Simulation summary

[transition-state theory on optB88-vdW//r²SCAN+rVV10] amorphous SiO2 with 4.1 OH per nm², bis(2,4-dimethylpentadienyl)ruthenium adsorbed on a full inhibitor layer of acetic acid (bound by AcOH + OH* → C2H3O2* + H2O; 3.4 per nm²), 1.45 nm² cell (remark: not checked against measurements; one patch of a glass that a learned potential made; the slab has a lower form; with estimated vibrations): Arrhenius activation energy of molecular desorption (250 °C) = 0.90 eV, log10 of the rate constant of molecular desorption in s⁻¹ (150 °C) = 8.2, log10 of the rate constant of molecular desorption in s⁻¹ (250 °C) = 10.3, log10 of the rate constant of molecular desorption in s⁻¹ (350 °C) = 11.6
[harmonic transition-state theory on rev-vdW-DF2] the reaction cyclo[C(CHCH)CHCHCHCHCH]* + O* → cyclo[C(CHCH)CCHCHCHCH]* + OH* on Mo(321) (remark: this method missed its lab check on barriers; the barrier may be too low, as DFT didn't follow the whole path): log10 of the backward rate constant in s⁻¹ (300 °C, per site at unit coverages) = 5.9